DFT results

* GeSiO₄ in P2₁/c, (001) surface, 4.7-Å-thick slab: PBEsol+D3 E_vac − E_CBM 3.88 eV
* rutile MgF2 in P42/mnm, (001) surface, 6.2 Å film: PBE0@PBE E_vac − E_CBM 1.45 eV
* Pb₈SeS₇, nanosheet: optB88-vdW E_vac − E_CBM 2.86 eV
* Ba2LaNbO6 in C2/m, (010) surface, 9.1 Å film: WC E_vac − E_CBM 2.52 eV
* Mg₂ZnO₃ in Immm, (001) surface, 9.1-Å-thick slab: HSE06 E_vac − E_CBM 2.69 eV
* HfO2, (001) film, about 8 Å thick, with Zr for the outermost Hf: RPBE E_vac − E_CBM 1.87 eV
* ZrO2, (100) film, about 8 Å thick, with Se for the outermost O: HSE06@PBE (remark: doubtful: the cells may differ in a second way, such as a distortion that only some of them made, so their differences needn't come from the stated change) E_vac − E_CBM 3.91 eV
* CdTe, (101̄0)-cut slab, thickness ≈ 12 Å, Se substituted for the outermost Te: PBEsol E_vac − E_CBM 4.55 eV
* Rb2S, (111) film, about 9 Å thick, with Na for the outermost Rb: r2SCAN E_vac − E_CBM 2.20 eV
* HfSSe, nanosheet: PBE E_vac − E_CBM 4.94 eV
* wurtzite CdSe in P6₃mc, (101̄0) surface, 7.4-Å-thick slab: PBE+D3(BJ) E_vac − E_CBM 4.17 eV; vs experiment: CdSe (hexagonal, P63mc): electron affinity = 4.95 eV
* Ga5PAs2Sb2 in Imm2, (100) surface, 4.2 Å film: BLYP E_vac − E_CBM 3.38 eV
* 2H-WTe₂, nanosheet, 1-layer slab: rVV10 E_vac − E_CBM 3.63 eV
* In3Al3Se4Te2, sheet: r2SCAN (remark: doubtful) E_vac − E_CBM 3.63 eV
* Sb2SSeTe in R3m, sheet, 3 layers: PBE+D3(BJ) (remark: doubtful) E_vac − E_CBM 4.51 eV
* Cs₂GeCl₆ in Fm3̄m, (111) surface, 5.7-Å-thick slab: LDA E_vac − E_CBM 4.41 eV